Simulation summary

| compound | symmetry | theory | result |
|---|---|---|---|
| NaScMo2O8 | P-3m1 | r²SCAN shifted to the HSE06 gap | index of refraction at 589 nm for light polarized perpendicular to the c-axis 1.95; real part of the refractive index for E ∥ c at 589 nm 1.99 |
| Ba3Cu2Ga3 | C2/m | r2SCAN | principal EFG component V_zz at the Cu site 6.22 ×10²¹ V/m²; EFG asymmetry parameter η at the Cu site 0.82; absolute value of the nuclear quadrupole coupling constant of copper 33.1 MHz; frequency of the uppermost Cu NQR line 18.3 MHz |
| Mg30ZnFeO32 | P4/mmm | r²SCAN+U | minimum magnesium–oxygen bond distance d_min 2.05 Å; minimum iron–oxygen bond distance d_min 2.13 Å; minimum zinc–oxygen bond distance d_min 2.13 Å |
| Ca2AlMoO6 | P21/c | r²SCAN+U | electron m* (∥ b) 0.99 mₑ; m_e* along a 1.9 mₑ |
| BaHgPaCl6 | P-31c | r²SCAN+rVV10 | net magnetization 0.11 Bohr magnetons per atom |
| Li2MnSnS4 | Pc | r2SCAN | avg. Bader vol. (Li) 3.7 Å3; avg. Bader vol. (Mn) 14.3 Å3; avg. Bader vol. (Sn) 18.3 Å3; avg. Bader vol. (S) 34.2 Å3 |
| SrNiZnGa | R3m | r2SCAN | 4p orbital population per Ga atom (occupied states) 3.2; Ga 4p-band center vs. E_F (occupied states) -2.70 eV |
| Ba2MnTe3 | Cmcm | r²SCAN+rVV10 | valence-band separation E_v1 − E_v2 within the VBM spin channel 0.00 eV |
| Ni4CuAl2 | P21/m | r2SCAN | width of the hyperbolic region 0.00 eV; mean interband ε″ (800–2500 nm) 35 |
| PdPtAgSb | F-43m | r2SCAN | 4d orbital population per Pd atom (occupied states) 9.5; Pd 4d-band center vs. E_F (occupied states) -2.90 eV; 5d orbital population per Pt atom (occupied states) 9.2; Pt 5d-band center vs. E_F (occupied states) -3.15 eV; 4d orbital population per Ag atom (occupied states) 9.8; Ag 4d-band center vs. E_F (occupied states) -4.76 eV |
| stannite-type Cu2ZnGeS4 | - | r2SCAN | linear pressure coefficient of E_g 50.8 meV/GPa; computed hydrostatic deformation potential of the gap (dE_g/dlnV) -4.25 eV; computed dE_g^dir/d ln V -4.25 eV; bulk modulus under hydrostatic loading 83.5 GPa |
| Hf2RhPt | Cmcm | r2SCAN | avg. Bader vol. (Hf) 13.1 Å3; avg. Bader vol. (Rh) 20.8 Å3; avg. Bader vol. (Pt) 25.6 Å3 |